Calculated properties

We ran LDA on trigonal HfZrPtS<sub>6</sub> (P3m1, #156) and found that its formation energy is -1.30 eV per atom.

We ran HSE06 on rhombohedral CaLa<sub>2</sub>ZrO<sub>6</sub> (R3, #146) and found that its formation energy is -3.53 eV per atom.

We ran MS-PBEl on tetragonal CaSnTe<sub>2</sub> (P4/mmm, #123) and found that its formation energy is -0.99 eV per atom.

We ran PET-OMAD-S (machine-learned potential) on PbSnSSe (P21/m) and found that its formation energy is -0.49 eV per atom.

When cubic Ru<sub>4</sub>Zn<sub>3</sub>NiP<sub>4</sub> (P-43m, #215) is calculated with BEEF-vdW, the formation energy is -0.15 eV per atom.

We ran r2SCAN-L on CdTa3B8 (P6/mmm) (remark: doubtful: it includes the strain energy of another functional's geometry) and found that its formation energy is -0.37 eV per atom.

When Ti3SO5 (P31m) is calculated with r2SCAN+D3(BJ)-ATM, the formation energy is -2.89 eV per atom.

When trigonal InGeSbS (P3m1, #156) is calculated with PET-OMAD-S+D3(BJ) (machine-learned potential), the formation energy is -0.21 eV per atom.

We ran r2SCAN on Na2MgZnSTe2 (Cm) and found that its formation energy is -1.05 eV per atom.

When monoclinic Ba<sub>3</sub>In<sub>2</sub>As<sub>3</sub>P (C2, #5) is calculated with r2SCAN+D4, the formation energy is -1.06 eV per atom.

When LaBiSc2O6 (Imm2) is calculated with PBEsol, the formation energy is -2.99 eV per atom.

We ran BLYP on cubic TaPt<sub>3</sub> (Pm-3m, #221) and found that its formation energy is -0.51 eV per atom.